HSE06 + transition-state theory with r²SCAN prefactors run on amorphous gallium zinc oxide (Ga:Zn = 1:5 in atomic ratio) with interstitial hydrogen (remark: a learned potential made the glass; the activation energy is too high, to judge by measurements) finished: standard deviation over samples of the activation energy of the defect's diffusivity at charge +1, 100 to 400 °C = 0.22 eV
DD-PBE0 + transition-state theory with r²SCAN prefactors run on interstitial H in amorphous In-Ga oxide (In:Ga = 1:5) (remark: a learned potential made the glass; the activation energy is too high, to judge by measurements) finished: standard deviation over samples of the activation energy of the defect's diffusivity at charge +1, 100 to 400 °C = 0.12 eV